Simulation summary

Formula & Symmetry & System & measured & Method & Remark & Result \\
\hline
anti-post-perovskite V3PN & - & r²SCAN meta-GGA geometry, axes labelled b, c, a from longest to shortest & - & hybrid DFT (HSE06) & - & mean Fermi velocity vF 4.27 ×10⁵ m/s \\
SiGe (F-43m) with Al on 3.12% of the Ge sites (7.3×10²⁰ cm⁻³) & - & ordered alloy, periodic array of neutral dopants, at the undoped r2SCAN lattice, no spin-orbit coupling & - & DFT (r2SCAN) & the same calculation in HSE06 missed its lab check & optical m* (undoped host, RBA, same hole density p) 0.317 mₑ; rigid-band unscreened plasma energy of the pristine host at equal hole density 1.78 eV \\
freestanding (001)-oriented HfO2 thin film 6 cation layers thick, cut from the ferroelectric orthorhombic Pca2_1 phase & - & polar axis c, 1×2 cell, with 2 × (OH⁻ added on the positive face and H⁺ added on the negative face), doped with 1 N for O and 1 F for O per 52 Å² cell, dopants in the middle layers & - & r²SCAN+rVV10 & not checked against measurements & solution energy (taking up HF and NH3 and giving off H2O) 1.838 eV per N \\
P at the Σ9 (221)[1-10] symmetric tilt grain boundary in fcc Rh & - & interstitial, 1.15 solute atoms per nm² & - & r²SCAN + Landauer transport & this method missed its lab check on pure metals' clean boundaries; may not be converged & ΔRA relative to the clean boundary 0.031 fΩ m²; area-normalized resistance 0.435 fΩ m²; mean probability of electron backscattering at the interface 49.5 %; specific Landauer conductance (per unit area) 1.139 ×10¹⁵ S/m² \\
splitting of chemisorbed Al(C2H5)3Br into adsorbed Al(C2H5)3 and a bromine adatom on Al-terminated Al3Ti(110) & - & - & - & r²SCAN+rVV10//rev-vdW-DF2 & the same calculation in rev-vdW-DF2 missed its lab check; a reactant or product has no intact minimum & transition-state energy relative to the adsorbed reactant 0.42 eV \\
non-crystalline SiO2 bearing 4.1 fluorine atoms per nm² & - & etch step (*O)SiF3 + CH3F(g) → *OCH3 + SiF4(g) (CH3F breaking the last Si-O back bond; once the site has reacted with 1 HF), reacting Si initially has nearest neighbors F at 1.56, 1.57 and 1.57 Å and O at 1.61 Å and loses its bond to the one at 1.61 Å, 1.45 nm² cell & - & r²SCAN+rVV10 & one edge is a state of the slab's back; one patch of a glass that a learned potential made; one site of one small amorphous model; the surface is metastable, as it has a lower form & E_HOMO (slab, before reaction, vs. vacuum) -8.87 eV; position of the slab's lowest empty level prior to reaction, with the vacuum level set to zero -2.41 eV; slab HOMO energy vs. vacuum after reaction, with any gas-phase product removed -8.11 eV \\
gaseous Se(NH2)(OiPr)⁻ & - & doublet, anion of: amido(isopropoxo)selenium & - & ωB97X-D3(BJ) & - & energy of zero-point vibrations 3.310 eV \\
am-Ga2O3 & - & O atom (bonded to 3 Ga at 1.86 to 1.96 Å) (the higher in coupling of 2 such), quenched, defect-free, sample ID 3 & - & r²SCAN with semicore states & such values missed their lab check; a learned potential made the glass & C_Q(¹⁷O) 5.59 MHz \\
4H-SiC (space group P6₃mc) with 1.56% of the C atoms replaced by Ga (7.6×10²⁰ cm⁻³) & - & charge-neutral periodic doping, hexagonal site bonded to 4 silicon atoms, cell fixed to the undoped r2SCAN lattice, dopant site symmetry 3m, no spin-orbit interaction & - & DFT (r2SCAN) & not checked against measurements; another form is close in energy, and other methods may prefer it & host-core-aligned shift of the valence band maximum (VBM) with doping -0.124 eV; VBM spectral weight 79 %; Ga character of the VBM 1.2 %; spin splitting at the top of the valence band (E_minority − E_majority) 0.016 eV; CBM energy of the doped crystal relative to the pristine CBM, after alignment at the host cores 0.004 eV; unfolded spectral weight of the conduction band minimum 97 % \\
gas-phase reaction Ni(acac)2 + H2 → NiH(acac) + Hacac & - & acac: acetylacetonato & - & r²SCAN-D4//PBE0-D3(BJ) & not checked against measurements; a ground state's spin is unsure; the program warned about an electronic state & reaction enthalpy ΔHr at T = 298 K 182.8 kJ mol⁻¹ \\
organosilicate glass (SiCOH) with CH2 as a quarter of its bridges (modelled as Si32C16O48H32) & - & reaction Si-C + NH3 → Si-NH2 + H-C of one molecule with one Si-C bond, at one 1.84 Å bond picked for a low product, with the attacked Si bonded to 3 O and 1 C, and the leaving C to 2 H and 2 Si at angles of 106°, 111° and 117° to the bond & - & r²SCAN+rVV10 & this method missed its lab check on reaction energies; the glass is a bond-switching model & E(product) − E(empty glass) − E(free molecule) -0.66 eV \\
amorphous InGaZnO4 & - & Zn atom (bonded to 4 O; to 5 O without the defect; 2.27 Å from the defect) at an O vacancy (charge 0; the missing O was bonded to 1 In and 2 Zn; nearest metals Zn at 1.9 Å, In at 1.9 Å, Zn at 2.3 Å, Ga at 2.8 Å and Ga at 3.0 Å) & - & LAK on r²SCAN geometries & such values missed their lab check; a learned potential made the glass & ⁶⁷Zn quadrupolar coupling constant C_Q -15.3 MHz \\
Sn3Zr5 & P6_3/mcm & - & a = 8.461 Å (Mn5Si3 type) & DFT (r2SCAN) & - & lattice parameter a 8.520 angstrom; c-axis lattice parameter 5.799 angstrom \\
Si dangling bond (backed by two O and one Si) with P in place of the Si near the interface of SiO2 on Si(110) & - & within non-crystalline SiO2, 1.4 Å from interface no. 1 & - & hybrid DFT (HSE06) & one site in one model; one charge is only metastable; this method missed its lab check & Et − Ev (+1/0), Si -0.35 eV \\
gas-phase reaction Ta(SiMe3)Cl4 → TaCl4 + SiMe3 & - & - & - & ωB97M-V//PBE0-D3(BJ) & not checked against measurements & BDE_298 197.7 kJ mol⁻¹; ΔG_rxn at 298 K and 1 bar 144 kJ mol⁻¹; ΔG_rxn at 500 K and 1 bar 106 kJ mol⁻¹; ΔG_rxn at 700 K and 1 bar 70 kJ mol⁻¹ \\
an isolated pair of neutral Li and In atoms & - & lowest electronic state found, spin-unrestricted & - & scalar-relativistic r²SCAN & - & number of unpaired electrons (nα − nβ) at r = 1.4 Å 2; number of unpaired electrons (nα − nβ) at r = 1.5 Å 2; number of unpaired electrons (nα − nβ) at r = 1.6 Å 2; number of unpaired electrons (nα − nβ) at r = 1.8 Å 2; number of unpaired electrons (nα − nβ) at r = 2 Å 2; number of unpaired electrons (nα − nβ) at r = 2.2 Å 2 \\
gaseous AuCl(CNMe) & - & name: chloro(methyl isocyanide)gold & - & binary-encounter-Bethe (BEB) theory on Hartree-Fock orbitals with an ωB97M-V threshold & not checked against measurements; Hartree-Fock's electronic state may differ from DFT's & total electron ionization cross section at 10 eV 0.206 Å²; total electron ionization cross section at 12 eV 1.03 Å²; total electron ionization cross section at 15 eV 2.69 Å²; total electron ionization cross section at 20 eV 5.77 Å²; total electron ionization cross section at 30 eV 10.3 Å²; total electron ionization cross section at 50 eV 14.2 Å² \\
4H-silicon carbide & - & (O_C + O_C) complex, 4H polytype, charge -1, spin 1/2, on the hexagonal site of C and the hexagonal site of C, about C1 symmetry, nucleus: O with 3 Si at 1.67 to 1.92 Å, part of the defect, 1.86 Å from the atom with the most spin & - & r²SCAN on HSE06 geometries & in a test radical the isotropic part was over 25% off the all-electron value & a_iso(¹⁷O) -10.9 MHz; uniaxial hyperfine constant b of the oxygen-17 nucleus (A∥ = a + 2b) -4.02 MHz \\
reaction CH2NC* → CH2* + CN* on Ru/Si-terminated CsCl-type RuSi(110) & - & - & - & RPBE//rev-vdW-DF2 & not checked against measurements & reaction energy with each species adsorbed separately 0.38 eV \\
rutile TiO2 supercell (8 formula units) with 1 Al substituting for Ti and 1 F for O & - & film orientation: (001), biaxial strain: 0%, space group: Cm, configuration: lowest in energy found, axes: ideal rutile with a ≤ b, conditions: single domain, 0 K, fixed strain & - & DFT (PBEsol) & the same calculation in r2SCAN+rVV10 missed its lab check; the cell is polar, so this may be a frozen ferroelectric's response; undoped rutile TiO2 comes out much too soft & ΔD/(ε0 ΔE) normal to the film between E = ±1 MV/cm 144; induced out-of-plane polarisation at a field of 1 MV/cm, in the stiffer sense 11.82 μC cm⁻²; electrostatic energy density stored at 1 MV/cm in the dielectrically stiffer direction along the film normal 5.36 J/cm³ \\
H2 adsorbed on Mo(321) precovered with 10.8 O per nm² & - & 1.11 nm² cell & - & rev-vdW-DF2 & this method missed its lab check on clean surfaces & adsorption energy (negative values indicate binding) -0.37 eV \\
CH3NH* dissociation into CH3* and NH* on W(110) & - & - & - & rev-vdW-DF2 & this method missed its lab check & transition-state energy relative to the adsorbed reactant 1.27 eV \\
hydroxylated monoclinic ZrO2(-111), with 4.5 bridging OH per nm², carrying the product of O-H* + MoO2Cl2 → O-MoO2Cl* + HCl & - & H2 adsorbed, 10 Pa gas pressure, 1.33 nm² cell & - & transition-state theory on optB88-vdW//r²SCAN+rVV10 & not checked against measurements; the precursor's own reaction is doubtful & log10 of the equilibrium fractional coverage by the intact molecule at 250 °C, ignoring reactions -8.0 \\
c-silicon & - & point defect Sn_Si & - & r²SCAN with HSE06 band edges & - & single stable charge state of the dopant 0.00 e \\